First-principles data

[r²SCAN+rVV10] Tl2HgSnSe4 in I-42m: net spin moment = 0.00 μ_B/atom
[r2SCAN meta-GGA] TaInN2 in #122: formation enthalpy = -0.56 eV atom⁻¹
[r2SCAN meta-GGA] In2Ge3O2 in #113: net spin moment = 0.00 μ_B/atom
[DFT (PBEsol)] Cd3PdLi4 in #139: mean linear thermal expansion coefficient at room temperature (full QHA, PBEsol) = 56.1 10⁻⁶/K, magnitude ratio of negative to positive mode contributions to the CTE at room temperature (PBEsol) = 0.0 %, squared average CLTE at room temperature multiplied by the bulk modulus at 0 K (DFT-PBEsol) = 59.4 J/(m³ K²)